DFT results

SnCSi6 (P-42m) by PET-OMAD-S (machine-learned potential) -> G_H 43.12 GPa, VRH-averaged elastic modulus E 112.3 GPa, C11 141.1 GPa, C12 72.88 GPa, C13 73.74 GPa, C33 131.6 GPa
YSbS3 (P21/m) by PET-OMAD-S (machine-learned potential) -> G_H 30.95 GPa, VRH-averaged elastic modulus E 79.63 GPa, Poisson's ratio from the Hill-averaged bulk and shear moduli 0.286, aggregate compressional wave velocity V_P 4.754 km/s, v_t (polycrystal) 2.601 km/s, Debye temperature Θ_D from the average sound velocity 306.9 K